Calculated properties

With PBEsol on r2SCAN+rVV10 geometries, we obtain for a shorted capacitor of polar (Pca21) Hf0.5Zr0.5O2 (001) between Mo(110) electrodes (8 cation planes thick, ordered alloy, bcc Mo strained to fit the film, abrupt single-domain model, polarization counted from cubic fluorite, with Ti in place of all the outermost cations at its top interface) (remark: not checked against measurements) a ΔΦ$_{Bn}$ (mean of top and bottom interfaces, up minus down polarization) of 0.43 eV and an up-polarity energy with respect to down polarity of -0.57 J m-2.